orthorhombic AgSc₂ (Pnma) by r²SCAN -> average atomic basin volume of scandium from Bader analysis 13.9 Å³, average atomic basin volume of silver from Bader analysis 37.4 Å³
monoclinic BaCl₈GePb₂ (P2/m) by r²SCAN+rVV10 -> average atomic basin volume of barium from Bader analysis 26.0 Å³, average atomic basin volume of lead from Bader analysis 23.7 Å³, average atomic basin volume of germanium from Bader analysis 17.6 Å³, average atomic basin volume of chlorine from Bader analysis 29.7 Å³
hexagonal CsO₁₂Te₂V₃ (P6₃) by r²SCAN -> average atomic basin volume of cesium from Bader analysis 33.6 Å³, average atomic basin volume of vanadium from Bader analysis 6.5 Å³, average atomic basin volume of tellurium from Bader analysis 19.2 Å³, average atomic basin volume of oxygen from Bader analysis 14.0 Å³
hexagonal Pt₃Sc₇ (P6₃mc) by r²SCAN -> average atomic basin volume of scandium from Bader analysis 15.0 Å³, average atomic basin volume of platinum from Bader analysis 37.0 Å³
Sc3Pd2CuIn3 (P-62m) by r²SCAN -> average atomic basin volume of scandium from Bader analysis 11.7 Å³, average atomic basin volume of palladium from Bader analysis 24.9 Å³, average atomic basin volume of copper from Bader analysis 16.9 Å³, average atomic basin volume of indium from Bader analysis 22.8 Å³
Y6Fe2Bi (Immm) by r²SCAN -> average atomic basin volume of yttrium from Bader analysis 22.7 Å³, average atomic basin volume of iron from Bader analysis 29.8 Å³, average atomic basin volume of bismuth from Bader analysis 47.6 Å³
Sr3O2F (Cmcm) by r²SCAN -> average atomic basin volume of strontium from Bader analysis 26.8 Å³, average atomic basin volume of oxygen from Bader analysis 20.3 Å³, average atomic basin volume of fluorine from Bader analysis 16.1 Å³
PbPdF4 (I4/mcm) by r²SCAN -> average atomic basin volume of lead from Bader analysis 20.4 Å³, average atomic basin volume of palladium from Bader analysis 17.6 Å³, average atomic basin volume of fluorine from Bader analysis 13.8 Å³
NaCdAs (Pnma) by r²SCAN -> average atomic basin volume of sodium from Bader analysis 9.9 Å³, average atomic basin volume of cadmium from Bader analysis 23.1 Å³, average atomic basin volume of arsenic from Bader analysis 34.9 Å³
orthorhombic In₄Mg₃Pt₄ (Immm) by r²SCAN -> average atomic basin volume of magnesium from Bader analysis 6.0 Å³, average atomic basin volume of platinum from Bader analysis 27.7 Å³, average atomic basin volume of indium from Bader analysis 19.6 Å³
rhombohedral AuNiSe₂ (R3̄m) by r²SCAN -> average atomic basin volume of nickel from Bader analysis 10.6 Å³, average atomic basin volume of gold from Bader analysis 27.1 Å³, average atomic basin volume of selenium from Bader analysis 22.1 Å³
rhombohedral O₆Sr₃Te (R3̄) by r²SCAN -> average atomic basin volume of strontium from Bader analysis 17.0 Å³, average atomic basin volume of tellurium from Bader analysis 8.4 Å³, average atomic basin volume of oxygen from Bader analysis 15.1 Å³
orthorhombic AuS₃ScSn (Cmcm) by r²SCAN -> average atomic basin volume of gold from Bader analysis 24.5 Å³, average atomic basin volume of scandium from Bader analysis 10.3 Å³, average atomic basin volume of tin from Bader analysis 20.7 Å³, average atomic basin volume of sulfur from Bader analysis 26.3 Å³
rhombohedral O₂RbSm (R3̄m) by r²SCAN -> average atomic basin volume of rubidium from Bader analysis 23.9 Å³, average atomic basin volume of samarium from Bader analysis 16.0 Å³, average atomic basin volume of oxygen from Bader analysis 16.4 Å³
orthorhombic Al₄NiRhSc₂ (Amm2) by r²SCAN -> average atomic basin volume of scandium from Bader analysis 11.6 Å³, average atomic basin volume of nickel from Bader analysis 26.8 Å³, average atomic basin volume of rhodium from Bader analysis 32.5 Å³, average atomic basin volume of aluminum from Bader analysis 12.2 Å³
Y4PtGe8 (Pmm2) by r²SCAN -> average atomic basin volume of yttrium from Bader analysis 15.7 Å³, average atomic basin volume of platinum from Bader analysis 23.1 Å³, average atomic basin volume of germanium from Bader analysis 23.2 Å³